Crystal; Symmetry; System; Theory; Remark; Result
Ta₆V₂Au; Immm; -; PET-OMAD-S (machine-learned potential); -; "shear modulus (Hill average) 47.10 GPa; Young's modulus (Hill average) 130.6 GPa; Poisson's ratio (Hill average) 0.386; longitudinal speed of sound in a polycrystal 4.064 km/s; transverse speed of sound in a polycrystal 1.751 km/s; elastic Debye temperature 230.8 K"
CuIn₃; Pm3̄m; -; DFT-r2SCAN; -; volume 21.7 Å³ per atom
NaCa₂Ga₄; Immm; (100)-plane biaxial strain: -0.75%; DFT-r2SCAN; -; "density of states within about 0.2 eV of the Fermi level 0.379 states/eV per atom; mean in-plane stress, positive in tension -0.572 GPa"
C₅₀H₄₈N₆O₂; P1̄; -; mBEEF; doubtful: it includes the strain energy of another functional's geometry; energy of formation -0.06 eV per atom
Ti₃MoCu₃; R3m; -; SevenNet-0 (machine-learned potential); doubtful: it relaxed to a cell whose proportions differ from the given one's by over 8%; volume 14.7 Å³ per atom
AlBN2; Pmm2; at 4 GPa; rev-vdW-DF2; -; hole mass (harmonic mean over directions) 1.204 m_e
Pd₂AgSn; P4/mmm; in the Pd₂CuSn lattice; HSEsol; -; bulk modulus 237 GPa
Pb₂MgReO₆; Fm3̄m; -; DFT-r2SCAN; -; density of states within about 0.2 eV of the Fermi level 0.378 states/eV per atom
Li₂CuBiS₄; I4̄2m; -; DFT-r2SCAN; -; volume 21.4 Å³ per atom
BaO4; P2/m; -; r2SCAN+D3(BJ); -; calculated band gap 0.00 eV
Rb₆O₂ClBr; Cmmm; -; DFT-HSE06; -; volume 32.6 Å³ per atom
PtAu; R-3m; -; DFT-PBEsol; -; volume 15.9 Å³ per atom
Hf₂Mn₃Fe; R3̄m; -; DFT-r2SCAN; -; "density of states within about 0.2 eV of the Fermi level 0.662 states/eV per atom; largest spin moment on one atom 2.017 μB"
NaCu₄S₄; P3̄m1; -; DFT-PBEsol; -; energy of formation -0.42 eV per atom
TeAsI; P3m1; -; sX-LDA; -; calculated band gap 1.22 eV
K₃Ca₂F₇; I4/mmm; -; DFT-PBEsol; -; "onset of strong absorption (10 per μm) 7.511 eV; reflectance at 589 nm 3.491 %; refractive index at 589 nm 1.460; extinction coefficient at 589 nm 0.000; refractive index at 193 nm 1.632; extinction coefficient at 193 nm 0.062"
TiMoN₂; P6₃/mmc; applied [11̄00]–[0001] shear of +2.25%; LAK; -; calculated band gap 0.00 eV
AlF₂Br; C2/m; -; r2SCAN+D3(BJ); -; volume 20.8 Å³ per atom
Fe5PtCoNi3; P4mm; -0.8% biaxial strain in the (001) plane; DFT-r2SCAN; -; "density of states within about 0.2 eV of the Fermi level 0.673 states/eV per atom; spin polarisation near the Fermi level -62.35 %; largest spin moment on one atom 3.128 μB"
BaMoPO₆; P312; -; DFT-r2SCAN; -; volume 13.7 Å³ per atom
AgZnNbO4; I-4; +0.75% biaxial strain in the (001) plane; DFT-PBEsol; -; volume 16.1 Å³ per atom
W₂Mo₂P₅As₃; Cm; -; PET-OMAD-S (machine-learned potential); -; energy of formation -0.38 eV per atom
LaYO3; Imma; +1% biaxial strain in the (100) plane; PET-OMat-S (machine-learned potential); -; volume 15.9 Å³ per atom
MgNi4Ga3; R-3m; at 8 GPa; DFT-r2SCAN; -; density of states within about 0.2 eV of the Fermi level 0.422 states/eV per atom
Co6Sn5Al; Cmmm; -; DFT-PBEsol; -; "longitudinal speed of sound in a polycrystal 4.442 km/s; transverse speed of sound in a polycrystal 1.809 km/s; elastic Debye temperature 251.0 K"
SrGaAlSe₄; P4/nbm; -; DFT-HSE06; -; volume 27.1 Å³ per atom
AuBe5-type UNi₅; -; (001)-plane biaxial strain: +3%; DFT-r2SCAN; -; lowest optical phonon at the zone centre (negative if imaginary) 81.29 cm⁻¹
C₂H₁₂F₆N₆Ti; C2/m; under 2 GPa; r2SCAN+D3(BJ); doubtful: two programs disagree under rVV10; "lattice constant a 12.77 Å; lattice constant b 7.250 Å"
SrCuMnGe2; I-4m2; +3% uniaxial strain along [001]; HSEsol; -; net moment 0.84 μB per atom
TiCo₄Pt; F4̄3m; (111)-plane biaxial strain: -1.5%; r2SCAN+rVV10; doubtful; "density of states within about 0.2 eV of the Fermi level 1.091 states/eV per atom; spin polarisation near the Fermi level -57.80 %; largest spin moment on one atom 1.863 μB; orbital moment of the most magnetic element 0.044 μB; energy relative to the unstrained cell 6.122 meV/atom; mean in-plane stress, positive in tension -5.564 GPa"
WGeO₄; Pnna; (001)-plane biaxial strain: -1%; DFT-PBEsol; doubtful: the cell may not be fully relaxed; hole mass (harmonic mean over directions) 2.787 m_e
PtRhNiAl3; P4mm; +1.2% uniaxial strain along [110]; SevenNet-l3i5 (machine-learned potential); -; volume 13.6 Å³ per atom